silicon (100) surface, 2×1 dimer reconstruction, with one hydrogen atom on each dimer atom, reaction Si-H* + MoCp2H2 → Si-MoH(C5H5)2* + H2 (MoCp2H2 = bis(cyclopentadienyl)dihydridomolybdenum), 1.18 nm² of surface per supercell / r2SCAN+rVV10 / product-state length of the newly formed Mo–Si bond 2.58 Å